amorphous InGaZnO4, O atom (bonded to 1 In, 1 Ga and 2 Zn; 3.54 Å from the defect) at interstitial H (charge -1; as H on metal; nearest metals Ga at 1.6 Å, Zn at 1.8 Å, Zn at 2.9 Å, Zn at 3.2 Å and Zn at 3.3 Å); LAK on r2SCAN geometries (remark: such values missed their lab check; a learned potential made the glass; the structure isn't a minimum in HSE06; usually not the lowest form at this charge); quadrupole coupling C_Q of ¹⁷O 2.29 MHz